Computed values

Calculations on Pd$_8$TeSe$_2$ [C2/m, monoclinic] with r2SCAN yield a 450 nm reflectance of 50 %, a 550 nm reflectance of 51 %, a 633 nm reflectance of 56 % and a 650 nm reflectance of 57 %.
Calculations on (NH4)2BeF4 [Pnma] with r²SCAN+rVV10 yield an electron band mass of 0.57 m₀.
With r2SCAN, we obtain for Ni$_{10}$ZrSc [Pmmm, orthorhombic] an average Bader charge of Sc of 1.67 e, an average Bader charge of Zr of 1.77 e and an average Bader charge of Ni of -0.34 e.
With r2SCAN, we obtain for Cu$_3$PdSr$_2$Ge$_4$ [P$\bar{4}$m2, tetragonal] a principal EFG component V$_{zz}$ at the Sr site of 1.02 ×10²¹ V/m², a η of the EFG at Sr of 0.56, a magnitude of the Sr quadrupole coupling constant of 7.49 MHz, a highest Sr NQR frequency of 1.22 MHz, a principal EFG component V$_{zz}$ at the Pd site of 3.17 ×10²¹ V/m² and a η of the EFG at Pd of 0.00.
Calculations on PtBaSeO$_6$ [P312, trigonal] with r2SCAN yield a 11 component of the elastic stiffness tensor in Voigt notation of 221 GPa, a 12 component of the elastic stiffness tensor in Voigt notation of 117 GPa, a 13 component of the elastic stiffness tensor in Voigt notation of 59.8 GPa, a 33 component of the elastic stiffness tensor in Voigt notation of 142 GPa, a 44 component of the elastic stiffness tensor in Voigt notation of 37.5 GPa and a 15 component of the elastic stiffness tensor in Voigt notation of -15.5 GPa.
With r2SCAN, we obtain for Sn$_2$Ru$_2$La$_3$ [Immm, orthorhombic] a principal EFG component V$_{zz}$ at the Ru site of 15.0 ×10²¹ V/m², a η of the EFG at Ru of 0.41, a magnitude of the Ru quadrupole coupling constant of 167 MHz, a highest Ru NQR frequency of 48.7 MHz, a principal EFG component V$_{zz}$ at the Sn site of -5.79 ×10²¹ V/m² and a η of the EFG at Sn of 0.64.
With HSE06, we obtain for C7H5NO4 [P-1] a computed band gap E$_g$ of 3.8 eV.
With r2SCAN, we obtain for AuAgMgY [F$\bar{4}$3m, cubic] a mean Y Bader volume of 15.2 Å3, a mean Mg Bader volume of 6.9 Å3, a mean Ag Bader volume of 27.7 Å3 and a mean Au Bader volume of 33.1 Å3.
Calculations on LuCuIn [P-62m] with r2SCAN yield an enthalpy of formation of -0.5 eV per atom.
With r²SCAN+rVV10, we obtain for In$_2$SrLiBr$_5$ [Cmc2$_1$, orthorhombic] a first-neighbor distance r(Li–Br) of 2.47 Å, a first-neighbor distance r(Sr–Br) of 3.02 Å and a first-neighbor distance r(In–Br) of 3.19 Å.
With r2SCAN, we obtain for Al$_5$Ni$_4$La$_2$ [Fmmm, orthorhombic] (remark: metallic, and in good metals electrons carry most of the heat) a bulk/shear modulus ratio of 1.91, a compressional wave velocity of 5.52 km/s, a shear wave velocity of 3.06 km/s, a mean sound velocity v$_m$ of 3.41 km/s, a Debye temperature of 391 K and a minimal lattice thermal conductivity (k$_{min}$) of 0.96 W/(m K).
Calculations on AgAcF$_4$ [P4/mmm, tetragonal] with HSE06 yield a computed min. direct gap of 4.64 eV, a computed E$_g$^SOC of 4.46 eV and a computed smallest same-k valence-to-conduction gap with SOC of 4.48 eV.
With r²SCAN+rVV10, we obtain for ULa$_2$Ca$_3$P$_6$ [C2/m, monoclinic] a m$_h$* (5° from a*) of 0.81 m₀, an effective mass of holes in the b direction of 1.3 m₀ and a hole eff. mass (5° from c) of 1.6 m₀.
Calculations on SnZnCa [P6$_3$/mmc, hexagonal] with r2SCAN yield an electronic DOS at the Fermi energy of 0.094 per eV per atom.
With r²SCAN+rVV10, we obtain for C22H36N6NiO2S4 [P-1] an enthalpy of formation of -0.2 eV per atom.
Calculations on ScWN3 [P21/m] with r2SCAN yield a principal EFG component V$_{zz}$ at the Sc site of 4.67 ×10²¹ V/m², a η of the EFG at Sc of 0.71, a magnitude of the Sc quadrupole coupling constant of 24.8 MHz, a highest Sc NQR frequency of 5.03 MHz, a principal EFG component V$_{zz}$ at the W site of -15.0 ×10²¹ V/m² and a η of the EFG at W of 0.89.